{"compound": "slab of orthorhombic Hf0.5Zr0.5O2 between the (001) faces of two tungsten electrodes, with a further 6.0 O atoms per square nanometre", "system": "mean line of the regular Hf atoms 3 to 5.5 Å from the metal in the orthorhombic Hf0.5Zr0.5O2 in a stack", "method": "PBEsol on r2SCAN geometries", "remark": "one small model of the interface; the stack has a lower, rebuilt form; the frozen core made Hf's shifts 21% too large in test molecules", "standard deviation of the initial-state Hf 4f core-level shift across atoms [eV]": 0.16}
{"compound": "amorphous HfO2 on monolayer WS2", "system": "mean line of the regular Hf atoms inside the amorphous HfO2 in a stack", "method": "PBEsol on HSE06+D3(BJ) geometries", "remark": "one small model of the interface; the frozen core made Hf's shifts 21% too large in test molecules", "standard deviation of the initial-state Hf 4f core-level shift across atoms [eV]": 0.25}
{"compound": "HfO2/SiO2 on Si(001) (model 2)", "system": "mean line of the regular Hf atoms inside the amorphous HfO2 in a stack", "method": "PBEsol on HSE06 geometries", "remark": "one small model of the interface; the frozen core made Hf's shifts 21% too large in test molecules", "standard deviation of the initial-state Hf 4f core-level shift across atoms [eV]": 0.25}